Within r²SCAN, a normal Si–N bond at the polar-face nitrided SiO2/4H-SiC interfaces (0.3 Å into the amorphous SiO2 from interface 1, the Si face, (0001), of 4H-SiC against nitrided SiO2, total charge 0, reaction: Si-N + NH3 → Si-NH2 + H-N) (remark: one path at one site in one model; more than one step, with one saddle converged; not checked against measurements) is found to have an energy of the transition state relative to the neutral site alone and NH3 in the gas of 3.14 eV.